According to r2SCAN+rVV10, BNTe3 [P321] has a volume of 24.8 A^3/atom.
According to HSE06, Ga5 Se6 [P3̄] has a formation enthalpy of -0.61 eV per atom.
At the r2SCAN+rVV10 level, H2 Mg1 Mo2 N4 [P3̄m1] shows a compression modulus of 130 GPa.
At the r2SCAN+U level, B4 Cr1 N1 O6 [P6₃mc] shows a formation enthalpy of -2.40 eV per atom.
At the HSE06 level, BiTaO₄ (bismuth tantalate) [Pnna] (remark: without LO-TO splitting) shows an ω_max(Γ) of 916 cm^-1.
At the HSE06 level, Ba4 O5 Sr1 [I4/m] shows a calculated band gap of 3.49 eV.
At the r2SCAN+rVV10 level, B3 F4 H12 P3(110) surface [P1] shows a surface formation energy of 0.12 J/m^2.
According to r²SCAN, As1 Cd2 Ge2 P3(111̄) surface [C2] has a surface formation energy of 0.68 J/m^2.
At the HSE06 level, Zn5Ga12O2N14 [Imm2] shows a calculated band gap of 2.12 eV.
According to r²SCAN, Al3 Ir2(015) surface [Immm] has an E_vac − EF of 4.64 eV.
At the Meep, on r2SCAN with the gap of HSE06 level, LiFe₅O₈ (lithium ferrite) [P4₃32] shows a WGP ER (λ = 193 nm) of 25.9 dB and a transmission of the wire grid at 193 nm of 28 %.
According to r²SCAN, Ge1 Mn1 Sr8 [P6₃/mmc] has a maximum local magnetic moment of 3.94 Bohr magnetons, a μ0M of 0.00 T, an absolute spin polarisation at the Fermi level of 0.00 % and an energy by which FM order is favored over the best competing order of -80 meV per magnetic atom.
According to phonons at Γ and the response to a field (r2SCAN+rVV10), S1 Se11 [C2] has a static relative permittivity supplied to AMSET of 11.0 and a polar phonon effective energy ħω_eff of 17 meV.
According to r2SCAN+rVV10, CuCdSi3Sb5 [P1] has a compression modulus of 60 GPa.
At the r2SCAN+rVV10 level, SnONH [C2/m] (temperature: 300) shows a maximum directional lattice thermal conductivity at room temperature from the Boltzmann transport equation with r2SCAN of 52.55 W m⁻¹ K⁻¹, an average LTC at room temperature excluding isotope scattering, from r2SCAN Boltzmann transport calculations of 39.78 W m⁻¹ K⁻¹, a four-phonon contribution to the total scattering rate of heat-carrying phonons at room temperature (BTE, r2SCAN) of 4.5 %, a MFP below which phonons contribute 50% of κ_lat at room temperature (r²SCAN, BTE) of 121.3 nm, a κ_lat along the a axis at room temperature from the phonon Boltzmann equation in r2SCAN of 12.18 W m⁻¹ K⁻¹ and a BTE-calculated b-direction phonon thermal conductivity κph at room temperature in r2SCAN of 52.55 W m⁻¹ K⁻¹.
According to r2SCAN+DMFT at 600 K, Ba1 Cr1 Mo1 O6 Sr1 [F4̄3m] (double counting: following, bands: r2scan, kelvin: 600) has a resistivity change with the assumed scattering rate scaled by 0.1 of 16 %, a DMFT power factor in the paramagnetic state at 600 K of 1.9 μW/(cm K²) and a κe(600 K) from paramagnetic DMFT of 1.8 W m⁻¹ K⁻¹.
According to r2SCAN+rVV10, from the Fermi surface, I1 Te2 W1 [Pmmn] has a mean intraband plasma frequency of 3.76 eV.
According to r²SCAN, As2 Ca3 Li2 Mg3 Na1 Sb1 Te3 [P3m1] has a compression modulus of 40 GPa.
At the r2SCAN+rVV10 level, Ag8 Nb3 O13 Sr3 Ti1 [P1̄] shows an elastic shear modulus of 39 GPa and a Young's modulus of 105 GPa.
At the r²SCAN level, Al2 Ge1 O6 Sr1(110) surface [P2₁/c] shows an IP of 7.10 eV.
At the Boltzmann equation in PET-OMat, on a structure that the potential relaxed and DFT didn't level, Ag1 Cu2 O12 Pb2 V3 [I4₁/acd] (temperature: 300) shows a relative weight of the Wigner coherence term in κ_lat at room temperature (BTE with an ML interatomic potential) of 68.92 %, a fractional four-phonon scattering rate Γ4/Γ_tot of heat-carrying phonons at room temperature from the Boltzmann transport equation (BTE) using an ML interatomic potential of 9.3 %, a thermal-conductivity-weighted median phonon mean free path at room temperature from the BTE with a machine-learning interatomic potential of 4.2 nm, a BTE-calculated a-axis lattice thermal conductivity κL at room temperature using a machine learning potential (MLP) of 0.90 W m⁻¹ K⁻¹, a κL along b at room temperature (BTE, MLIP) of 0.90 W m⁻¹ K⁻¹ and a lattice thermal conductivity κL in the c direction at room temperature from the phonon BTE with a machine learning interatomic potential of 0.62 W m⁻¹ K⁻¹.
At the r²SCAN level, As8 Ba1 Ga2 K3 Mn6(112̄1) surface [P3̄m1] shows a surface formation energy of 0.69 J/m^2.
According to r2SCAN+rVV10, H4 Na2 Pd1 [P4/mmm] has a D_calc of 2.97 g/cm3, a signed distance to the hull of all other phases (positive above) of -8 meV/atom and an E_coh of 2.60 eV per atom.
According to r2SCAN+rVV10, Pb3 Se4 Sr1 [Pm3̄m] has a total magnetic moment per atom of 0.00 μ_B/atom.